First-principles data

Within HSE06 on r2SCAN geometries, a Ga atom (bonded to 4 O at 1.82 to 1.87 Å) in reduced-density amorphous InGaZnO₄ (ρ = 4.75 g cm⁻³) (melt-quench model no. 4, without defects) (remark: such values missed their lab check; a learned potential made the glass) is found to have a quadrupole coupling C_Q of ⁷¹Ga of 10.6 MHz.